Simulation summary

With MACE-MPA-0 (machine-learned potential), we obtain for VMn₂BiO₇ (Cm, monoclinic) ((001) in-plane biaxial strain of -2%) an E_strained − E_unstrained of 6.271 meV/atom and a direction-averaged in-plane stress σ_ip (positive for tension) of -4.031 GPa.
Calculations on zinc-blende InP (F-43m) (-4.5% biaxial strain in the (001) plane) with PBE yield an E_strained − E_unstrained of 31.60 meV/atom and a direction-averaged in-plane stress σ_ip (positive for tension) of -4.376 GPa.
With PBE, we obtain for baddeleyite-type NbNO (P21/c) (-1.5% uniaxial strain along [001]) an E_strained − E_unstrained of 2.965 meV/atom and an axial stress under uniaxial loading (tensile positive) of -5.583 GPa.
With MACE-MPA-0 (machine-learned potential), we obtain for CsCl-type OsHf ((111) biaxial strain, ε_∥ = +2%, ε_⊥ = 0) an E_strained − E_unstrained of 22.34 meV/atom and a direction-averaged in-plane stress σ_ip (positive for tension) of 9.919 GPa.
Calculations on PbCuZr (P6₃/mmc, hexagonal) ((0001) biaxial strain, ε_∥ = +2.4%, ε_⊥ = 0) with PET-OMAD-S (machine-learned potential) yield an E_strained − E_unstrained of 17.11 meV/atom and a direction-averaged in-plane stress σ_ip (positive for tension) of 5.576 GPa.
With EAM (force field), we obtain for Al₄WTi (Amm2, orthorhombic) (under uniaxial strain of -1% in the [001] direction) an E_strained − E_unstrained of 0.179 meV/atom and an axial stress under uniaxial loading (tensile positive) of -0.310 GPa.
Calculations on Co9Ag2Cu (Pm) (+1.5% shear strain between [100] and [010]) with EAM (force field) yield an E_strained − E_unstrained of 0.499 meV/atom and a shearing stress (τ) of 0.864 GPa.
Calculations on Al₂NP (R3m, rhombohedral) (under uniaxial strain of -0.8% in the [1-100] direction) with PBEsol yield an E_strained − E_unstrained of 0.382 meV/atom and an axial stress under uniaxial loading (tensile positive) of -1.119 GPa.
Calculations on ZnMnO₂ (P3m1, trigonal) (under uniaxial strain of -0.8% in the [1-100] direction) with rigid-ion Morse (force field) (remark: not the ground state) yield an E_strained − E_unstrained of 0.186 meV/atom and an axial stress under uniaxial loading (tensile positive) of -0.587 GPa.
Calculations on Mo₂S₃Se (P3m1, trigonal) (under uniaxial strain of +1.5% in the [1-100] direction) with GFN1-xTB (tight binding) (remark: doubtful: it relaxed to a cell whose proportions differ from the given one's by over 8%) yield an E_strained − E_unstrained of 1.632 meV/atom and an axial stress under uniaxial loading (tensile positive) of 1.867 GPa.
With PET-OMat-S (machine-learned potential), we obtain for cubic tungsten trioxide ((001) in-plane biaxial strain of +0.5%) an E_strained − E_unstrained of 1.361 meV/atom and a direction-averaged in-plane stress σ_ip (positive for tension) of 3.009 GPa.
Calculations on Hf₂SrBaO₆ (P4/mmm, tetragonal) ((001) in-plane biaxial strain of +1.6%) with vdW-DF-cx yield an E_strained − E_unstrained of 8.704 meV/atom and a direction-averaged in-plane stress σ_ip (positive for tension) of 5.857 GPa.
Calculations on Ga5AlN6 (Cm) (-1.2% uniaxial strain along [010]) with SevenNet-l3i5 (machine-learned potential) yield an E_strained − E_unstrained of 1.376 meV/atom and an axial stress under uniaxial loading (tensile positive) of -3.198 GPa.
Calculations on CuAgCl₂ (P3m1, trigonal) ((0001) in-plane biaxial strain of +1.2%) with MACE-MPA-0+D3(BJ) (machine-learned potential) yield an E_strained − E_unstrained of 0.513 meV/atom and a direction-averaged in-plane stress σ_ip (positive for tension) of 0.317 GPa.
Calculations on AlIn₃Sc₃N₇ (Cm, monoclinic) ((001) in-plane biaxial strain of +2%) with MACE-MPA-0 (machine-learned potential) yield an E_strained − E_unstrained of 11.16 meV/atom and a direction-averaged in-plane stress σ_ip (positive for tension) of 7.358 GPa.
Calculations on Ge₂SiN₄ (Pm, monoclinic) ((001) in-plane biaxial strain of +1%) with SevenNet-l3i5+D3(BJ) (machine-learned potential) yield an E_strained − E_unstrained of 2.436 meV/atom and a direction-averaged in-plane stress σ_ip (positive for tension) of 3.281 GPa.
With PET-OMat-S (machine-learned potential), we obtain for CaGa2 (P63/mmc) (+2% biaxial strain in the (0001) plane) an E_strained − E_unstrained of 6.079 meV/atom and a direction-averaged in-plane stress σ_ip (positive for tension) of 2.189 GPa.
Calculations on TiTaN₂ (P-6, hexagonal) ((0001) in-plane biaxial strain of -1.5%) with MACE-MPA-0 (machine-learned potential) yield an E_strained − E_unstrained of 8.546 meV/atom and a direction-averaged in-plane stress σ_ip (positive for tension) of -8.686 GPa.
With PET-OMAD-S (machine-learned potential), we obtain for Be₃HgS₂Se₂ (Pmm2, orthorhombic) ((010) in-plane biaxial strain of +2%) an E_strained − E_unstrained of 6.816 meV/atom and a direction-averaged in-plane stress σ_ip (positive for tension) of 2.987 GPa.
Calculations on 2H-silicon carbide ((0001) in-plane biaxial strain of -0.5%) with Tersoff (force field) yield an E_strained − E_unstrained of 0.970 meV/atom and a direction-averaged in-plane stress σ_ip (positive for tension) of -3.111 GPa.
Calculations on Al₂GaInP₄ (R3m, rhombohedral) (under uniaxial strain of +1.5% in the [0001] direction) with GFN1-xTB (tight binding) yield an E_strained − E_unstrained of 1.812 meV/atom and an axial stress under uniaxial loading (tensile positive) of 1.698 GPa.
With CHGNet 0.3.0+D3(BJ) (machine-learned potential), we obtain for cubic barium stannate (Pm-3m, cubic) (under uniaxial strain of +0.5% in the [001] direction) an E_strained − E_unstrained of 0.216 meV/atom and an axial stress under uniaxial loading (tensile positive) of 0.965 GPa.
With PET-OMAD-S (machine-learned potential), we obtain for a nanosheet of ZrSeTe (biaxially strained in plane by +1%) an E_strained − E_unstrained of 1.415 meV/atom and an average in-plane stress σ_2D (+ tensile, − compressive) of 0.538 N/m.
With PBEsol, we obtain for stannite-type ZnCu₂GeTe₄ ((001) in-plane biaxial strain of +0.5%) an E_strained − E_unstrained of 0.250 meV/atom and a direction-averaged in-plane stress σ_ip (positive for tension) of 0.333 GPa.